DFT results

## dissociation step *IrCl(CO)2 → *IrCl(CO) + *CO on the (111) facet of Ir
RPBE//rev-vdW-DF2 results
remark: this method puts whole depositions too far uphill
surface reaction energy ΔE, each adsorbate in its own cell: -0.35 eV